Calculated properties

According to HSE, the sulfur–tantalum complex (SO–TaHf) in monoclinic HfO2 (charge -1, spin 1, on the O site with 3 Hf at a mean 2.08 Å, about C1 symmetry, nucleus: Hf with 6 O at 2.03 to 2.26 Å and 1 S at 2.53 Å, 3.49 Å from the atom with the most spin) (remark: hardly checked against measurements for such a metal; the isotropic part lacks core polarization) has an isotropic ¹⁷⁷Hf hyperfine coupling a of 16.6 MHz and an axial ¹⁷⁷Hf hyperfine coupling b (A∥ = a + 2b) of 0.45 MHz.